Computed values

Li9MgCo2O3 in P-3m1 was studied in vdW-DF2 (remark: doubtful: it includes the strain energy of another functional's geometry), where its energy of mixing from Li3MgO and Li3CoO in the Pm-3m structure equals -20.21 meV/atom.